| formula | space group | theory | remark | ΔH$_{f}$ [eV per atom] |
|---|---|---|---|---|
| LuWN$_{3}$ | C2/c | optPBE-vdW | doubtful: it includes the strain energy of another functional's geometry | -1.12 |
| YMnAu4 | P4/mmm | PBEsol | - | -0.41 |
| MgHgZn$_{2}$Se$_{4}$ | Cm | OFR2 | - | -0.73 |
| FeCoGa | I4mm | HSE06 | doubtful: it includes the strain energy of another functional's geometry | -0.13 |
| GaAl$_{2}$B$_{2}$P$_{4}$N | Imm2 | TM | doubtful: it includes the strain energy of another functional's geometry | -0.28 |
| Hf$_{3}$TiS$_{3}$Se$_{5}$ | Pm | PET-MAD-S 1.6+D3(BJ) (machine-learned potential) | - | -1.61 |
| TaNb$_{2}$MoW$_{2}$ | C2/m | PBEsol | - | -0.07 |
| Y$_{5}$Ir$_{2}$Sb | I4/mcm | r²SCAN | - | -0.93 |
| MgScRhPd | F-43m | HSE06 | doubtful: it includes the strain energy of another functional's geometry | -1.00 |
| CsReCl$_{6}$ | R-3 | LDA | doubtful: it includes the strain energy of another functional's geometry | -1.29 |
| Cs2PaF7 | C2/c | r2SCAN+SOC | doubtful: it includes the strain energy of another functional's geometry | -3.78 |
| Sc2NiAg | P4/mmm | HSE06 | doubtful: it includes the strain energy of another functional's geometry | -0.39 |
| In$_{5}$GaAl$_{2}$As$_{8}$ | Amm2 | r2SCAN+rVV10 | - | -0.42 |
| PtNiCu$_{3}$ | Imm2 | OFR2 | doubtful: it includes the strain energy of another functional's geometry | -0.03 |
| Hf2Zr3N4 | P-3m1 | PBEsol | - | -1.71 |
| Ta$_{7}$V$_{6}$ | R-3m | BEEF-vdW | doubtful: it includes the strain energy of another functional's geometry | -0.04 |